ordered Ga0.25Al0.75P (#215), Re_Ga center, chemically ordered alloy; HSE06 (remark: a charge may not be stable); highest thermodynamically stable charge state: 2 e
W diffusion along the Ru(0001)/N-terminated TiN(111) coincidence interface, 16:13 lattice match, 13.9° rotation, strains of 0.3% and 0.3% in TiN; PBEsol (remark: the same calculation in r2SCAN missed its lab check; an idealized interface); segregation energy referenced to the solute's lowest-energy site in bulk Ru (negative values favor segregation): -1.07 eV
α-quartz SiO2, nearest-neighbor C_O–Ge_Si pair, lowest-energy configuration for each charge state; DD-r²SCAN (remark: its two charges lie on unlike sites or axes; not checked against measurements); (2-/-) CTL above the VBM: 7.73 eV; pressure coefficient of the (-1/-2) charge transition level with respect to the valence band edge: -21 meV/GPa; shift per unit pressure of the (-1/-2) trap depth measured from the conduction band edge, EC − ET: 150 meV/GPa
reaction Ru(EtCp)(dmpd)* → Ru(CH3C(CH)CHC(CH2)CH3)(EtCp)* + H* on Ru(10-15) precovered with 5.9 CO per nm², 1.69 nm² cell, dmpd: 2,4-dimethylpentadienyl; RPBE//rev-vdW-DF2 (remark: the barrier may be too high, as the path starts above the reactants' lowest state; the reactant is unbound in this method, so this means little; the top lies below the separated reactants or products); Ea from the adsorbed reactant: -0.57 eV